formula & symmetry & case & functional & remark & result \\
\hline
ordered Sn0.125Ge0.875 & Pm & substitutional P impurity at the Ge site (site 14 of 14), dopant: P, 7.14% & PBEsol & - & density of states within about 0.4 eV of the Fermi energy 0.203 states/eV per atom \\
Sc8SiAs3Te4 & R-3m & S substituting for Te (site 1 of 2), 1 in 8 & HSE06 & - & density of states within about 0.4 eV of the Fermi energy 0.312 states/eV per atom \\
Mg4Zr8In19Pb & Cm & - & MS0 & - & density of states within about 0.4 eV of the Fermi energy 0.435 states/eV per atom \\
Ti5In2Sb & I4/mmm & neutral Sb on the In site, supercell size: 32 atoms & HSE06 & - & density of states within about 0.4 eV of the Fermi energy 0.490 states/eV per atom \\
Ti9Fe2Au16 & C2/m & far pair & WC & - & density of states within about 0.4 eV of the Fermi energy 0.483 states/eV per atom \\
La2AuZnSi2 & P-6m2 & neutral Au-site vacancy, supercell size: 24 atoms & WC & - & density of states within about 0.4 eV of the Fermi energy 0.678 states/eV per atom \\
Ag4Zn & C2/m & substitutional In impurity at the Zn site, 1 out of 7 & HSE06 & - & density of states within about 0.4 eV of the Fermi energy 0.230 states/eV per atom \\
Fe6Pt2PdNi & P4mm & - & HSEsol & - & density of states within about 0.4 eV of the Fermi energy 0.328 states/eV per atom; DOS spin polarization near EF -38.83 %; largest local magnetic moment (spin contribution) 3.483 Bohr magnetons \\
AgSn4Sb5 & I4/mmm & - & SG4 & - & density of states within about 0.4 eV of the Fermi energy 0.508 states/eV per atom \\
TiMo5Al2 & P-4m2 & substitutional Zn impurity at the Al site, dopant: Zn, 25% & vdW-DF3-opt2 & - & density of states within about 0.4 eV of the Fermi energy 0.796 states/eV per atom \\
Hf3Ni4As4 & P1 & substitutional Si impurity at the As site (site 1 of 4), 1 out of 12 & PBEsol & - & density of states within about 0.4 eV of the Fermi energy 0.380 states/eV per atom \\
Ta4Ti3C7 & R3m & substitutional Hf impurity at the Ti site (site 2 of 3), dopant: Hf, 16.7% & r2SCAN+SOC & - & density of states within about 0.4 eV of the Fermi energy 0.273 states/eV per atom \\
VSnS4 & Imma & - & HSE06 & - & density of states within about 0.4 eV of the Fermi energy 0.116 states/eV per atom; DOS spin polarization near EF 65.51 %; largest local magnetic moment (spin contribution) 1.110 Bohr magnetons \\
Zr8N2O & C2/m & neutral Zr vacancy (3-fold site), 33-atom cell & r²SCAN & - & density of states within about 0.4 eV of the Fermi energy 0.653 states/eV per atom \\
Al4BN4P & Cm & - & r²SCAN & - & density of states within about 0.4 eV of the Fermi energy 0.084 states/eV per atom \\
La2AuSb4 & P-4m2 & Sn substituting for Sb (site 2 of 3), 25% Sn & vdW-DF-C09 & - & density of states within about 0.4 eV of the Fermi energy 0.541 states/eV per atom \\
Ti3InN & Cmmm & neutral N-site vacancy, supercell size: 30 atoms & HSE06 & - & density of states within about 0.4 eV of the Fermi energy 0.536 states/eV per atom \\
Zr3O & P6322 & Zn substituting for Zr, 1 in 18 & LDA & - & density of states within about 0.4 eV of the Fermi energy 0.721 states/eV per atom \\
ZrTiPd & P4/nmm & Hf substituting for Zr, 1 in 8 & PBEsol & - & density of states within about 0.4 eV of the Fermi energy 0.819 states/eV per atom \\
Sr2RuZnO6 & C2/m & - & PBEsol & - & density of states within about 0.4 eV of the Fermi energy 0.387 states/eV per atom; DOS spin polarization near EF 65.03 %; largest local magnetic moment (spin contribution) 1.060 Bohr magnetons \\
Sr2Pd3AlSi4 & C222 & substitutional Ag impurity at the Pd site (5-fold site), 1 out of 9 & HSE06 & - & density of states within about 0.4 eV of the Fermi energy 0.310 states/eV per atom \\
Y6VO12 & R-3 & - & WC & - & density of states within about 0.4 eV of the Fermi energy 0.563 states/eV per atom; largest local magnetic moment (spin contribution) 0.000 Bohr magnetons \\
Hf2TiS2Se4 & P-3m1 & - & LDA & - & density of states within about 0.4 eV of the Fermi energy 0.276 states/eV per atom \\
Ge5Si2C & Cmm2 & - & r2SCAN+D3(BJ)-ATM & doubtful & density of states within about 0.4 eV of the Fermi energy 0.062 states/eV per atom \\